First-principles data

HSE06 on r2SCAN geometries predicts that an O atom (bonded to 1 Ga and 3 Zn; 3.27 Å from the defect) at an O vacancy (charge +2; the missing O was bonded to 1 In and 3 Zn; nearest metals Zn at 2.0 Å, Zn at 2.3 Å, In at 2.4 Å, Zn at 2.6 Å and Zn at 3.3 Å) in amorphous phase of In-Ga-Zn-O with 1:1:4 cation stoichiometry (remark: such values missed their lab check; a learned potential made the glass; the sign means little, as η is near 1) has a ¹⁷O quadrupolar coupling constant C_Q of -2.91 MHz. optB88-vdW//r2SCAN+rVV10 predicts that the reaction [C2H3O2]* + Ru(EtCp)2 → EtCp* + [C2H3O2]Ru(EtCp)* (Ru(EtCp)2 = bis(ethylcyclopentadienyl)ruthenium) at a full inhibitor layer of acetic acid (bound by AcOH + OH* → C2H3O2* + H2O; 5.6 per nm²), less one molecule per cell, on Cu2O(100) with 5.6 bridging OH per nm² (a model of copper's native oxide) (1.43 nm² cell) (remark: not checked against measurements) has a reaction energy to the adsorbed products, relative to the separated reactants of 2.04 eV. DD-r2SCAN predicts that the point defect Zn$_{\mathrm{i}}$ in Ge (in its lowest form at each charge) has a triply degenerate eigenvalue of the elastic dipole tensor (q = +1, E$_{F}$ = E$_{v}$, > 0 for dilatation of the crystal) of 8.0 eV. RPBE//rev-vdW-DF2 gives H adatom on the Mo(321) surface with an initial H areal density of 13.5 nm⁻² (1.11 nm² cell) (remark: the same calculation in rev-vdW-DF2 missed its lab check on clean surfaces) a formation energy referenced to gas-phase H$_{2}$ of -0.27 eV and an adsorption energy difference from the bare surface (positive if weaker) of 0.42 eV. CCSD(T)//ωB97X-D3(BJ) gives the gas-phase ion-pair formation e⁻ + AlMe(nBu) → AlMe⁺ + nBu⁻ + e⁻ (remark: not checked against measurements) a thermochemical threshold at 0 K of 9.47 eV. CCSD(T)//ωB97X-D3(BJ) predicts that the gas-phase dissociation InHMeCl → InHMe + Cl (remark: not checked against measurements) has a bond dissociation energy (BDE) at 0 K of 4.27 eV. DFT (r2SCAN) predicts that Si dangling bond back-bonded to two N and one O near the Si$_{2}$N$_{2}$O/Si(001) interface (3.4 Å into the amorphous Si2N2O from interface 2, total charge 0, reaction: Si-H + HF → Si-F + H2) (remark: one path at one site in one model; the reactants have a lower arrangement; not checked against measurements) has a ΔE‡ (forward) of 1.41 eV and a reaction energy (negative = exothermic) of -0.80 eV. ωB97M-V//ωB97X-D3(BJ) gives the reaction AsHBr2(g) + e⁻ → AsBr2(g) + H⁻(g) (remark: not checked against measurements) a thermochemical threshold at 0 K of 1.97 eV. HSE06-D3(BJ)//r2SCAN+rVV10 gives the etch step SOCl2(g) → Cl (on 1 Si) + SOCl (on 1 Si) (SOCl2 breaking its S-Cl bond) on clean silicon (100) surface with buckled dimers in a p(2×2) arrangement (1.18 nm² cell) (remark: its electronic state is in doubt; its k-points omit Γ, so the gap may be too wide) a computed band gap of the thin slab with adsorbed products, including surface states of 0.60 eV. RPBE + transition-state theory with a kT/h prefactor gives an O vacancy near the interface of SiO$_{2}$ deposited on the polar faces of GaN (0.7 Å into the amorphous SiO2 from interface 1, the Ga face, (0001), of GaN against SiO2, total charge 0, reaction: the O vacancy + H2 → 2 H on its cations) (remark: one path at one site in one model; not checked against measurements) a log10 of the ZPE-corrected forward rate constant in s⁻¹ at 125 °C of 8.8, a log10 of the ZPE-corrected forward rate constant in s⁻¹ at 400 °C of 10.7, a log10 of the ZPE-corrected reverse rate constant in s⁻¹ at 125 °C of -5.0 and a log10 of the ZPE-corrected reverse rate constant in s⁻¹ at 400 °C of 2.6. DFT (r2SCAN) gives an In atom (bonded to 6 O; 2.59 Å from the defect) at interstitial H (charge -1; as a hydroxyl; nearest metals Zn at 2.4 Å, Ga at 2.5 Å, In at 2.6 Å, In at 2.7 Å and In at 2.8 Å) in amorphous In-Ga-Zn oxide (In:Ga:Zn = 5:1:3) (remark: not checked against measurements; a learned potential made the glass; metals trap two of the electrons, and in HSE06 such forms are almost never as stable as charge +1; without the cell's charged background, about 0.2 eV higher per unit of positive charge; with the core hole its sign may differ) an initial-state In 1s core-level shift (CLS) from the mean In binding energy in the defect-free film of 0.09 eV and an initial-state In 1s core-level binding energy shift relative to the same atom in the defect-free structure of -0.15 eV. rev-vdW-DF2//r2SCAN+rVV10 gives Al(NMe2)3 adsorbed on amorphous SiO2 with 4.1 OH per nm² (coverage 0.69 per nm², reacted: AlC6H20N3 (with H2 from the surface, on O)) (remark: the same calculation in r2SCAN+rVV10 missed its lab check; one small patch, and a learned potential made the glass; counts from the monomer, though the vapour can be largely dimers; the surface is metastable, as it has a lower form; other products may be lower) a reactive chemisorption energy, gas-phase reference (negative = exothermic) of -3.47 eV. scalar-relativistic LDA gives the Rh + Pb system (two neutral atoms in free space) (lowest electronic state found, relative to the separate atoms) (remark: not checked against measurements; lacks spin-orbit coupling, which matters here) an interaction energy at a separation of 1.1 Å of 194.9 eV, an interaction energy at a separation of 1.2 Å of 126.2 eV, an interaction energy at a separation of 1.3 Å of 81.23 eV, an interaction energy at a separation of 1.4 Å of 51.42 eV, an interaction energy at a separation of 1.5 Å of 31.32 eV and an interaction energy at a separation of 1.6 Å of 18.17 eV. DFT (r2SCAN) gives Si2 W1 (space group #139) (C11b structure, under a constant hydrostatic pressure of 8 GPa, in tension along [001], other stresses relaxed, stress and strain counted from the hydrostatic state) (remark: past the first instability in r2SCAN) a ΔV/V$_{0}$ at 10% tensile strain of 6.1 %, a ΔV/V$_{0}$ at 12.5% tensile strain of 7.6 %, a ΔV/V$_{0}$ at 15% tensile strain of 9.0 %, a ΔV/V$_{0}$ at 17.5% tensile strain of 10.5 %, a ΔV/V$_{0}$ at 20% tensile strain of 12.1 % and a ΔV/V$_{0}$ at 22.5% tensile strain of 13.3 %. r2SCAN+rVV10 predicts that the reaction O(surface) + 2 HF(g) → 2 F(surface) + H2O(g) on initially bare α-Al$_{2}$O$_{3}$(0001) with 7.3 × 10¹⁴ O atoms/cm² each replaced by 2 F (1.37 nm² cell) (remark: not checked against measurements; a rebuilt layer, which a real surface needn't reach) has a mean differential reaction energy over the range from zero to this coverage of -2.37 eV and an average ΔE of reaction over the coverage range from 5.1 per nm² to the present coverage of -1.70 eV. ωB97M-V//PBE0-D3(BJ) in PySCF gives the gas-phase reaction GaMe2Cl + H2O → GaMeCl(OH) + CH4 (remark: not checked against measurements; the barrier from the reactants' complex may be much higher) an enthalpy of activation at 298 K (one step, relative to separated reactants) of 53.3 kJ mol⁻¹. r2SCAN molecular dynamics gives the Mg recoil in Mg1 O1 (space group #225) (bonded to 6 O, 184-atom cell at 0 K, kicked along [0.39 -0.47 -1], 32° from pointing at a bonded neighbour, on a line that passes 1.1 Å from the O atom 1.8 Å ahead) a peak displacement of the struck atom (11.9 eV recoil) of 1.49 angstrom, a peak displacement of the struck atom (14.3 eV recoil) of 1.68 angstrom, a peak displacement of the struck atom (17.2 eV recoil) of 1.85 angstrom, a peak displacement of the struck atom (20.6 eV recoil) of 2.00 angstrom, a peak displacement of the struck atom (24.8 eV recoil) of 2.15 angstrom and a peak displacement of the struck atom (29.7 eV recoil) of 2.29 angstrom. rev-vdW-DF2 predicts that SiCl2OC(CH3)(CHC(CH3)(O)) adsorbed on Ru/Si-terminated CsCl-type RuSi(110) has a d(O_ads–Ru_surf), shortest of 2.17 angstrom, a d(C_ads–Ru_surf), shortest of 2.20 angstrom, a d(Si_ads–Ru_surf), shortest of 2.34 angstrom, a d(Cl_ads–Ru_surf), shortest of 2.65 angstrom, a longest intra-adsorbate C-C bond length of 1.51 angstrom and a r$_{max}$(C–O), adsorbate-internal bonds of 1.38 angstrom. RPBE on r2SCAN geometries gives Au on Ti's site in TiAl3 (space group I4/mmm) (remark: not checked against measurements) a solution energy of Au relative to bulk Au and bulk Ti of 1.49 eV. DFT (r2SCAN) predicts that Ge_3≡Ge• + F near the Al$_{2}$O$_{3}$/Ge(001) interface (0.5 Å into the Ge from interface 2, the lower (001) face of Ge against Al2O3) (remark: one site in one model; the site was built around H, so may be tight; a lower structure may be missing; the defect moves or rebonds away from this site; not checked against measurements) has an energy of the passivation reaction with respect to free F$_{2}$ molecules, for a Fermi level at the center of the Ge bandgap (negative values exothermic) of -3.50 eV and a passivation energy with HF, releasing 1/2 H$_{2}$ (negative if exothermic, Fermi level at Ge midgap) of -0.68 eV. rev-vdW-DF2 predicts that the reaction Co(tmeda)(CH3)Cl* → Co(tmeda)Cl* + CH3* on Al/Co-terminated CoAl(110) (tmeda: tetramethylethylenediamine) has a d$_{TS}$(Co-C), breaking bond of 2.05 angstrom, a magnitude of the imaginary frequency at the transition state in the rigid-slab approximation of 243 cm^-1, a net Bader charge on the adsorbate in the activated complex of -1.04 e and a zero-point vibrational energy correction to the forward reaction barrier of -0.02 eV. r2SCAN+rVV10 predicts that wurtzite AlN co-doped with Mg (8.33% of cation sites) and Ti (8.33% of cation sites) (stress-free, one quasi-random Al40Mg4Ti4N48 cell) has a Q$_{Bader}$(Al), mean of 2.50 e, a Q$_{Bader}$(Mg), mean of 1.69 e, a Q$_{Bader}$(Ti), mean of 2.05 e and a Q$_{Bader}$(N), mean of -2.39 e. collision-limit rate theory on PBE0-D3(BJ)//ωB97X-D3(BJ) gives the gas-phase reaction GaF$_{3}$ + CH$_{3}$OH → Ga(CH$_{3}$O)F$_{2}$ + HF (remark: the same calculation in ωB97M-V missed its lab check on rates; no saddle was found, and the real rate may be far lower; the pair may be trapped as a complex) a log10 of an upper limit on the rate constant (cm³ molecule⁻¹ s⁻¹) at 100 °C in the high-pressure limit of -11.7, a log10 of an upper limit on the rate constant (cm³ molecule⁻¹ s⁻¹) at 200 °C in the high-pressure limit of -11.2, a log10 of an upper limit on the rate constant (cm³ molecule⁻¹ s⁻¹) at 300 °C in the high-pressure limit of -10.8 and a log10 of an upper limit on the rate constant (cm³ molecule⁻¹ s⁻¹) at 400 °C in the high-pressure limit of -10.6. HSE06 on r2SCAN geometries gives a Ga atom (bonded to 5 O; 3.69 Å from the defect) at an O vacancy (charge +2; the missing O was bonded to 3 Ga; nearest metals Ga at 2.0 Å, Ga at 2.1 Å, Ga at 2.7 Å, Ga at 3.0 Å and Ga at 3.0 Å) in amorphous Ga$_{2}$O$_{3}$ (a-Ga$_{2}$O$_{3}$) (remark: such values missed their lab check; a learned potential made the glass) a ⁷¹Ga quadrupole coupling C_Q (eQV_zz/h) of 19.8 MHz.